r²SCAN gives the CaLaBiHfO<sub>6</sub>(11-20) surface (R3) a surface energy of 1.04 J/m².
r²SCAN gives the (2 0 1) facet of Li<sub>4</sub>(C<sub>2</sub>)(CN<sub>2</sub>) (P4/mmm) (remark: perhaps lowered by a distortion) a surface energy of 0.35 J/m².